DFT results

Within DFT (r2SCAN), Mg5Au3In (P63/mcm) is found to have an unscreened intraband plasma energy of 5.86 eV, a minimum unscreened plasma energy over polarizations of 5.70 eV, an energy of the lowest plasmon mode of 11.12 eV, a quasi-static Q_LSPR (−ε1/ε2) at 633 nm of 1.6, a total solar absorptance of an opaque surface of 18 % and a visible light transmittance of a 10 nm film of 24 %.